Q: What does r2SCAN meta-GGA give for the (101) facet of BaLa$_{2}$PtO$_{5}$ in P4/mbm (terminated by La over 2 O, from the bulk band edges)?
A: The IP is 3.81 eV.

Q: What does r2SCAN+U give for the (010) surface of BaPr2NiO5 in Immm (ending in 2 O over BaPr2NiO)?
A: The O surface-atom displacement along the outward normal, referenced to the slab center is -0.58 Å.

Task: estimate the r2SCAN+rVV10 with HSE06 band edges result for hydrogen at an interstitial site in BaTe$_{2}$F$_{10}$ in C2/c (in the growth that favours it most).
Answer: charge-state +1 formation energy (E$_{F}$ at the VB maximum) -1.90 eV, charge-state 0 formation energy (E$_{F}$ at the VB maximum) 2.19 eV and charge-state -1 formation energy (E$_{F}$ at the VB maximum) 5.92 eV

Task: estimate the r2SCAN with HSE06 band edges result for zirconium-site niobium in reidite (zirconium orthosilicate).
Answer: emission bandwidth at room temperature for hole capture by a center of charge 0 0.64 eV

Q: What does r2SCAN+rVV10 give for the (001) facet of gallium(II) bromide in Pnna (terminated by 2 Br over GaBr$_{2}$)?
A: The isotropic part of the surface stress tensor (positive for tension) is 0.0 N/m.

Task: estimate the r2SCAN meta-GGA result for the (10-12) surface of BaSr2O3 in P-3m1 (ending in BaSr2O3 over BaSr2O3).
Answer: occupied surface-state energy referenced to the valence band top 0.24 eV and isotropic part of the surface stress tensor (positive for tension) 1.6 N/m

Task: estimate the r2SCAN with HSE06 band edges result for Ni on Bi's site in Bi12SiO20 in I23.
Answer: charge-state transition level (+/0) referenced to the VBM 0.22 eV, donor ionization energy (+/0) 3.39 eV, acceptor ionization energy (0/-) 1.19 eV, charge-state transition level (0/-) under the CBM 2.42 eV, charge-state transition level (-/2-) referenced to the VBM 2.92 eV and charge-state transition level (-/2-) under the CBM 0.69 eV

Task: estimate the HSE06 hybrid DFT result for the (110) facet of Cu$_{2}$SiSe$_{2}$S in Cmc2$_{1}$ (terminated by SiSeS over Cu, from the bulk band edges).
Answer: IP 5.74 eV